{"formula": "HfCrFe₂", "sg": "P4/mmm, #123", "xc": "DFT (PBEsol)", "electronic DOS in a window of about ±0.2 eV centered on the Fermi energy [states/eV per atom]": 1.072, "average v_F [10⁵ m/s]": 2.150}
{"formula": "GeSiCSn", "sg": "Pmm2, #25", "xc": "DFT (PBE)", "electronic DOS in a window of about ±0.2 eV centered on the Fermi energy [states/eV per atom]": 0.368, "average v_F [10⁵ m/s]": 7.191}